Compound, Space group, Case, Functional, Remark, Result, experimental value
ordered In₀.₅Al₀.₅P, -, "(112̄0)-oriented film, thickness ≈ 8 Å, indexed as {110} in the underlying cubic cell, Sb substituted for the outermost P", WC, -, IP 5.1 eV, -
TiCo₂Al, "P4/mmm, no. 123", "iron dopant on an aluminum site (Fe_Al), 25% Fe doping", DFT (PBE), -, total spin magnetic moment of the cell 8.273 Bohr magnetons; maximum atom-resolved spin moment 2.801 Bohr magnetons, -
In3GaSe4, Pm, "sheet, 1 layer", revPBE+D3(BJ), -, electron band mass 0.18 m_e, -
ordered Cd₀.₂Zn₀.₈S₀.₈Te₀.₂, "Cm, no. 8", -, PET-MAD-S 1.6 (machine-learned potential), -, average volume per atom 22 Å3/atom, -
ordered Hf₀.₇₅Zr₀.₂₅O₂, "Pmm2, no. 25", "bismuth dopant on a hafnium site (Bi_Hf) (site 1 of 2), 1/6 substitution", DFT (PBEsol), doubtful, energy of substitution 8.2 eV, -
In₃GaSbBi₃, "Pmm2, no. 25", "tin dopant on an indium site (Sn_In) (site 2 of 3), 16.7% Sn doping", rev-vdW-DF2, -, DOS near E_F (about ±0.4 eV) 0.348 states/eV per atom, -
MgCNi3, R-3m, "N substituting for C, 1 in 7", PET-OMat-S (machine-learned potential), -, energy of substitution -0.3 eV, -
NiO, "R3̄m, no. 166", -, DFT (PBE), -, maximum atom-resolved spin moment 1.343 Bohr magnetons, "ordered moment = 2 μB (rhombohedral, for Ni, neutron diffraction)"
zinc-blende MgSe, F-43m, "(110) surface, 8.4 Å film", DFT (PBEsol), -, theoretical band gap 2.8 eV, "bulk MgSe (zinc blende, F-43m): band gap = 4.05 eV (300 K)"
ordered Ge₀.₂₅Si₁.₇₅C, "P3m1, no. 156", -, rev-vdW-DF2, -, cell parameter a 3.219 Å; unit cell dimension c 17.38 Å, -
CoNiGe₂(010) surface, "Pmc2₁, no. 26", 17.6 Å thick film, r2SCAN meta-GGA, -, surface energy 2.0 J/m^2, -
YLuTa2O8, P2, -, DFT (PBE), -, isotropic aggregate V_S 2.322 km/s; Debye characteristic temperature from elastic data 330.8 K; direction-averaged hole mass m_h (harmonic mean) 1.796 m_e, -
TiPt₂Te₂Se₄, -, isolated sheet, r2SCAN meta-GGA, doubtful, IP 4.9 eV, -
face-centered cubic Pt, -, -, LAK, doubtful, DOS near E_F (about ±0.4 eV) 1.540 states/eV per atom, -
TaAsP, "Cm, no. 8", -, PET-MAD-S 1.6 (machine-learned potential), -, Voigt–Reuss–Hill shear modulus 88.24 GPa; Hill-averaged Young's modulus 217.6 GPa; max. Γ phonon freq. (computed cell) 391.2 1/cm, -
Be₃CS, "P3m1, no. 156", "chlorine dopant on a sulfur site (Cl_S), with 16.7% chlorine and -1.2% equibiaxial strain parallel to (0001) in the ordered crystal's frame", PBE+D3(BJ), doubtful, "unit cell dimension c 6.625 Å; ⟨d_NN⟩ (dopant site, 3-fold coordination) 2.198 Å; change in average atomic volume 11.08 %", -